optB88-vdW//rev-vdW-DF2 run on reaction Mo((CH3)3CN)2Cl2* → Mo((CH3)3CN)2Cl* + Cl* on Mo(110) precovered with 5.7 CH3 per nm², 1.75 nm² cell (remark: the same calculation in rev-vdW-DF2 missed its lab check on clean surfaces' barriers; the saddle has no imaginary mode on a rigid slab) finished: energy of the transition state relative to the gas-phase reactant = -2.58 eV